r2SCAN on HSE06 geometries gives the Na–Au complex (Na_i–Au_Si) in elemental silicon (Si) (charge +1, spin 1/2, about Cs symmetry, nucleus: Si with 3 Si at 2.33 to 2.36 Å and 1 Au at 2.42 Å, with the most spin, mean of 2 alike) (remark: the ground state is unsure; the isotropic part lacks core polarization) an isotropic HFCC of ²⁹Si of -60.6 MHz and an axial spin-dipolar term b of the ²⁹Si A-tensor (A∥ = a_iso + 2b) of -21.3 MHz.
B2GP-PLYP-D3(BJ)//ωB97X-D3(BJ) gives the electron-impact appearance of O⁺ from gaseous MoO2Cl2(thf), with neutral MoOCl2(thf) and 2 e⁻ as co-products (thf: tetrahydrofuran) (remark: not checked against measurements; a ground state's spin is unsure) a thermochemical reaction threshold ΔE(0 K) of 19.62 eV.
PBEsol predicts that grain-boundary diffusion of Al along the (10-11)[1-210] symmetric tilt boundary of hcp Ru (remark: the same calculation in r2SCAN missed its lab check) has an Al–V pair migration energy along [1-210] (Ru sites) of 1.98 eV and an Al–V pair migration energy along [10-1-2] (Ru sites) of 2.63 eV.
PBEsol on r2SCAN geometries gives an extra Mo atom in amorphous Y2Si2O7 (charge +2, Fermi level at mid-gap, mean over cells' lowest sites) (remark: not checked against measurements; a learned potential made the glass) a solution energy referenced to bulk Mo of 3.09 eV and a solution energy relative to an isolated Mo atom of -4.03 eV.
optB88-vdW//rev-vdW-DF2 predicts that OH adsorbed on Rh(111) with an F precoverage of 11.9 nm⁻² (1.01 nm² cell) (remark: the same calculation in rev-vdW-DF2 missed its lab check on clean surfaces) has an energy of formation from H2O(g) and H2(g) of 0.29 eV and a change in E_ads with respect to the pristine surface (positive = less strongly bound) of 0.33 eV.
PBEsol predicts that wurtzite AlN alloyed with Mg and Ti at 8.33% and 8.33% of the cation sites, respectively ((0001) film at +3% biaxial strain, one quasi-random Al40Mg4Ti4N48 cell, lowest unconstrained path found for polarization reversal in 48 formula units) (remark: not checked against measurements) has a switching barrier Eb of 63.0 meV per formula unit.
HSE06 predicts that N_Si near the SiO2/Si(001) interface (1.4 Å into the Si from interface 2, at a site bonded to 4 Si) (remark: one site in one model; this method missed its lab check) has a thermodynamic transition level ε(0/-1) relative to the valence band maximum of amorphous SiO2 of 4.79 eV and an E_CBM(a-SiO2) − ε(0/-1) of 2.69 eV.
HSE06 at r2SCAN's lattice gives the C–B complex (C_i–B_C) in cubic diamond (carbon) (charge 0, C1 but nearly Cs symmetry, local vibrational mode: the highest of 2, mainly a stretch of C-C) a harmonic wavenumber ν̃ of 2118 cm-1.
LAK on r2SCAN geometries predicts that a Zn atom (bonded to 4 O at 1.94 to 2.00 Å) in amorphous oxide with a metal composition of In:Ga:Zn = 2:1:3 (defect-free, quenched sample 7) (remark: such values missed their lab check; a learned potential made the glass) has a C_Q(⁶⁷Zn) of -12.2 MHz.
r2SCAN gives an O atom (bonded to 3 Ga; 2.96 Å from the defect) at an O vacancy (charge +2; the missing O was bonded to 3 Ga; nearest metals Ga at 1.8 Å, Ga at 2.3 Å, Ga at 2.4 Å, Ga at 2.5 Å and In at 3.5 Å) in In-Ga-O in the amorphous phase (In:Ga at. ratio 1:5) (remark: not checked against measurements; a learned potential made the glass; without the cell's charged background, about 0.2 eV higher per unit of positive charge; with the core hole its sign may differ) an O 1s binding energy shift in the initial-state approximation, relative to the O mean in the pristine film of 0.61 eV and an initial-state O 1s core-level shift (CLS) from the same atom's binding energy in the pristine structure of 0.52 eV.
r2SCAN-D4/SMD//B3LYP-D4 with 12 explicit outer waters gives the formation of [ZnI2(H2O)2] from [ZnI(H2O)5]⁺ and I⁻ in aqueous solution with release of 3 H2O (remark: the same calculation in ωB97M-V/SMD missed its lab check; the method's mean absolute error on like measurements is 2.9 log units) a log K for binding at 25 °C of -0.1.
RPBE ΔSCF on r2SCAN+rVV10 geometries predicts that a surface Mo atom (bonded to 10 Mo, and to W and Cl of the adsorbate; 0.1 Å above the adsorbate-free surface's top heavy atom; one of 2 alike) beside reacted WOCl4 (split into Cl3OW (on Mo) and Cl (on Mo)) on clean Mo(110) (coverage 0.89 per nm²) (remark: its lab check passed, but had no case like this; other products may be lower) has a Mo 3d5/2 binding energy (referenced to the Fermi level, calibrated to one measured line) of 227.63 eV and a Mo 3d5/2 chemical shift referenced to the substrate's own Mo 3d5/2 line of -0.27 eV.
HSE06 on r2SCAN+rVV10 geometries gives Ga-La codoped zincblende AlN with 4.17% and 4.17% of the cations replaced, respectively (stress-free, one quasi-random Al44Ga2La2N48 cell) (remark: this method missed its lab check) a computed bandgap energy (counting any defect levels) of 4.0 eV.
PBEsol on HSE06 geometries predicts that La on Zr's site next to N on O's site in monoclinic ZrO2 (space group P21/c) (charge +1, spin 1/2, on the O site with 3 Zr at a mean 2.09 Å, about C1 symmetry, nucleus: Zr with 7 O at 2.04 to 2.31 Å, 3.15 Å from the atom with the most spin) (remark: the isotropic part lacks core polarization) has an axial hyperfine parameter b of ⁹¹Zr (defined by A∥ = a + 2b) of -3.30 MHz.
r2SCAN on r2SCAN+rVV10 geometries predicts that the reaction Si-Si + HBr → Si-Br + H-Si of one molecule with one Si-Si bond in hydrogenated amorphous silicon carbide (SiC:H) with 42% H (modelled as Si40C44H60) (at the bond with the lowest transition state found) (remark: barely checked against measurements; the glass is a bond-switching model; probably about 0.2 eV too low, to judge by coupled cluster on molecules) has an energy barrier relative to the most stable pre-reaction complex at the bond of 0.87 eV.
PW6B95-D3(BJ)//ωB97X-D3(BJ) predicts that the gas-phase formation of Rh(SiCl3)Cl2 and HCl from RhCl3 and SiHCl3 by silylation (remark: not checked against measurements; a ground state's spin is unsure) has an enthalpy of the singlet transition state relative to the separated reactants at 298 K of -58.4 kJ mol⁻¹.
optB86b-vdW on r2SCAN geometries predicts that vacancy-assisted K migration in niobium mononitride (NbN) (space group P-6m2) (on Nb's site, paired with a vacancy of Nb) (remark: not checked against measurements; a structure wasn't relaxed in its final electronic state) has an impurity–vacancy binding energy (positive if attractive) of 0.78 eV.
RPBE on r2SCAN geometries gives vacancy-assisted K migration in copper dialuminide (CuAl2) (space group I4/mcm) (on Al's site, paired with a vacancy of Al) (remark: not checked against measurements) an impurity–vacancy binding energy (positive if attractive) of 1.40 eV.
HSE06 gives N_O + H near the interface of amorphous Al2O3 on amorphous InGaZn4O7 (0.3 Å into the amorphous Al2O3 from interface 1) (remark: one site in one model; one charge is only metastable; this method missed its lab check) a thermodynamic transition level ε(0/-1) relative to the valence band maximum of amorphous InGaZn4O7 of 5.82 eV and a thermodynamic transition level ε(0/-2) relative to the valence band maximum of amorphous InGaZn4O7 of 3.95 eV.
r2SCAN with a full core hole gives an O atom (neighbours Ga at 1.82 Å (which has 4 O), Ga at 1.83 Å (4 O), Zn at 1.97 Å (4 O)) in amorphous oxide with a metal composition of In:Ga:Zn = 1:3:2 (defect-free, quenched sample 5, 1 eV broadening, energy scale calibrated to ZnO's measured peak) (remark: such values missed their lab check; a learned potential made the glass) an O K-edge absorption threshold (taken at a cross-section of 0.25 Mb) of 533.06 eV, an E_centroid (O K-edge XAS, 528–548 eV) of 538.82 eV, an oxygen K-edge absorption peak energy (1st of 2 peaks) of 535.7 eV and a position of the 2nd of 2 oxygen K-edge absorption peaks of 545.9 eV.
r2SCAN predicts that F on O's site next to interstitial H in cubic Sc2O3 (space group Ia-3) (charge -1, C1 symmetry, local vibrational mode: the 2nd highest of 3) has a mode kinetic energy fraction on the defect H of 0.97 and a tilt of the defect H atom's oscillation direction away from ⟨110⟩ of 4 degrees.
HSE06 predicts that a Ga dangling bond (backed by two As and one O) with Si in place of the Ga near the interface of Al2O3 on Ga-terminated GaAs(001) (0.5 Å into the GaAs from interface 2, the lower cation-terminated (001) face of GaAs against Al2O3) (remark: one site in one model; this method missed its lab check) has a (+1/0) charge transition level above the VBM of GaAs of 0.28 eV.
HSE06 (relaxed in HSE06) predicts that H interstitial in 3:1:2 (In:Si:Zn) amorphous In-Si-Zn oxide (Fermi level at the conduction band minimum, against ½H2) (remark: a learned potential made the glass; the activation energy is too high, to judge by measurements on In-Ga-Zn oxides) has a std. dev. over samples of the combined lowest formation energy and long-range migration barrier, charge +1 of 0.08 eV.
harmonic transition-state theory on rev-vdW-DF2 gives the reaction SiH2F2* → SiH2F* + F* on Si-terminated ZrSi2(021) (axes c < a < b) (remark: this method missed its lab check on barriers; DFT didn't follow the whole path) a log10 k_fwd (s⁻¹) at 200 °C of 8.4, a log10 k_fwd (s⁻¹) at 300 °C of 9.0, a log10 k_fwd (s⁻¹) at 400 °C of 9.4, a log10 kb (s⁻¹ per site, unit coverages) at 300 °C of 2.1 and a base-10 logarithm of the reactive sticking coefficient at 300 °C of -4.2.